Task: estimate the GW (G₀W₀@PBE) result for AlN (-2.25% strain along the [112̄0] axis, no transverse cell relaxation).
Answer: theoretical bandgap energy 5.8 eV
As measured, unstrained AlN (2H, P63mc) has a band gap of 6.2 eV (direct).

Task: estimate the GGA-PBE result for NiFe (space group #12) (+1.6% strain along the [001] axis, no transverse cell relaxation).
Answer: theoretical bandgap energy 0.0 eV

Task: estimate the GGA-PBE result for ordered TiSi₀.₅Ge₀.₅ (space group #47) (ε_biax = +1% in the (001) plane, all other strains zero).
Answer: theoretical bandgap energy 0.0 eV

Task: estimate the PBEsol+U result for CuMn₂InTe₄ (space group #121).
Answer: theoretical bandgap energy 1.0 eV